Calculated properties

Crystal  Space group  System  Theory  Lattice constant c [Å]  Density [g/cm³]  Mean distance to the nearest neighbour [Å]  Shortest distance from Ta to its first shell of neighbours [Å]  Longest distance from Ta to its first shell of neighbours [Å]  Strain normal to the (10-10) plane [%]
TaNbN2  P-6m2  +1.2% biaxial strain in the (10-10) plane  PBEsol  5.597  11.83  2.198  2.197  2.209  -0.765